Simulation summary

When the band of the Si-O stretch of OH bonded to Si (mixed with the motion of the slab's own bonds; the lower in wavenumber of 2 such; one mode per cell) at the reacting site before the step Al-O-H* + Hf(NMe2)4 → Al-O-Hf(NMe2)3* + HNMe2 (earlier: AlMe3 monomer binds at O-H and loses Me as CH4, then H2O replaces the grafted group's Me with OH, releasing CH4 (twice)) on (101) surface of α-cristobalite SiO2 with 4.9 Q³ silanols/nm² (1.6 nm² cell) is calculated with rev-vdW-DF2 (remark: such values missed their lab check in r2SCAN+rVV10), the harmonic frequency is 895 cm^-1.